Computed values

compound; symmetry; system; functional; result; experiment
Th4AsP3; Im-3m, no. 229; -; r²SCAN; a 7.162 Å; -
MgCd3S2Se2; P3m1, no. 156; Cu dopant on a Mg site, site fraction 1/4; GGA-PBEsol; "a 4.160 Å; c-axis length 13.65 Å; average of the 4 shortest interatomic distances from the doping site 2.388 Å; lattice volume change on a per-atom basis -1.555 %"; -
CdZn3S3Se; R3m, no. 160; Au dopant on a Zn site, dopant: Au, 16.7%; r²SCAN; "a 7.914 Å; c-axis length 9.720 Å; average of the 4 shortest interatomic distances from the doping site 2.484 Å; lattice volume change on a per-atom basis 1.414 %"; -
rutile SnO2; P4_2/mnm, no. 136; -; r²SCAN; "a 4.760 Å; c-axis length 3.201 Å; D_calc 6.902 g/cm3; mean nearest-neighbor separation 2.059 Å; mean Sn–neighbor distance (6 nearest neighbors) 2.064 Å"; a = 4.72, c = 3.16 Å (rutile type), density 6.85 g/cm³ (tetragonal, 298 K)